At the HSE06 level, F atom adsorbed on the surface of a freestanding 1T-ZrSe2 monolayer (remark: such sites, shapes and spins missed their lab check) shows a height of the F atom above the sheet's outer atomic plane (charge -1) of 1.17 Å and a Bader charge of the F atom (charge -1) of -0.71 e.

According to HSE06, F atom adsorbed on the surface of a freestanding 1T-PtS2 monolayer (remark: such sites, shapes and spins missed their lab check) has a height of the F atom above the sheet's outer atomic plane (charge 0) of 1.44 Å, a Bader charge of the F atom (charge 0) of -0.66 e, a net spin moment (charge -1) of 0.0 μB, a distance from the F atom to its nearest neighbour, S (charge -1) of 1.82 Å, a height of the F atom above the sheet's outer atomic plane (charge -1) of 1.35 Å and a Bader charge of the F atom (charge -1) of -0.65 e.

According to HSE06, an adatom of F on free-standing pentagonal monolayer PdS2 (remark: such sites, shapes and spins missed their lab check) has a height of the F atom above the sheet's outer atomic plane (charge 0) of 1.75 Å, a Bader charge of the F atom (charge 0) of -0.62 e, a net spin moment (charge -1) of 0.0 μB, a distance from the F atom to its nearest neighbour, S (charge -1) of 1.79 Å, a height of the F atom above the sheet's outer atomic plane (charge -1) of 1.77 Å and a Bader charge of the F atom (charge -1) of -0.68 e.

According to HSE06, F atom adsorbed on the surface of a freestanding 1T-ZrS2 monolayer (remark: such sites, shapes and spins missed their lab check) has a height of the F atom above the sheet's outer atomic plane (charge +1) of 1.47 Å, a Bader charge of the F atom (charge +1) of -0.67 e, a net spin moment (charge -1) of 0.0 μB, a distance from the F atom to its nearest neighbour, Zr (charge -1) of 1.92 Å, a height of the F atom above the sheet's outer atomic plane (charge -1) of 1.26 Å and a Bader charge of the F atom (charge -1) of -0.70 e.

According to HSE06, a single-atom F adsorbate on free-standing puckered GeS monolayer (remark: such sites, shapes and spins missed their lab check) has a height of the F atom above the sheet's outer atomic plane (charge 0) of 1.76 Å, a Bader charge of the F atom (charge 0) of -0.73 e, a net spin moment (charge -1) of 0.0 μB, a distance from the F atom to its nearest neighbour, Ge (charge -1) of 1.79 Å, a height of the F atom above the sheet's outer atomic plane (charge -1) of 2.19 Å and a Bader charge of the F atom (charge -1) of -0.77 e.